Ni2Si in Pnma, Ag migration by the vacancy mechanism, on Ni's site, paired with a vacancy of Ni, axes b < a < c / PBEsol on r2SCAN geometries (remark: the same calculation in r2SCAN missed its lab check) / Ea for diffusion at constant cv 1.08 eV
tantalum(III) nitride in P-6m2, Ir diffusion via vacancies, on N's site, paired with a vacancy of N / PBEsol on r2SCAN geometries (remark: the same calculation in r2SCAN missed its lab check) / Ea for diffusion at constant cv 2.41 eV
niobium disilicide in P6222, Au diffusion via vacancies, on Si's site, paired with a vacancy of Si / PBEsol on r2SCAN geometries (remark: the same calculation in r2SCAN missed its lab check) / Ea for diffusion at constant cv 0.68 eV
RuTi in Pm-3m, Sc diffusion via vacancies, on Ti's site, paired with a vacancy of Ti / DFT-r2SCAN (remark: this method missed its lab check; an upper bound) / Ea for diffusion at constant cv 2.65 eV
Mo2C in Pbcn, Ti migration by the vacancy mechanism, on Mo's site, paired with a vacancy of Mo, axes a < c < b / PBEsol on r2SCAN geometries (remark: the same calculation in r2SCAN missed its lab check) / Ea for diffusion at constant cv 2.78 eV
titanium(IV) carbide in Fm-3m, Cd diffusion via vacancies, on C's site, paired with a vacancy of C / DFT-r2SCAN (remark: this method missed its lab check) / Ea for diffusion at constant cv 3.07 eV
trimolybdenum silicide in Pm-3n, Pd diffusion via vacancies, on Mo's site, paired with a vacancy of Mo / optB86b-vdW on r2SCAN geometries (remark: the same calculation in r2SCAN missed its lab check; an upper bound) / Ea for diffusion at constant cv 1.80 eV
vanadium aluminium carbide in P63/mmc, Hf diffusion via vacancies, on Al's site, paired with a vacancy of Al / optB86b-vdW on r2SCAN geometries (remark: the same calculation in r2SCAN missed its lab check) / Ea for diffusion at constant cv 0.85 eV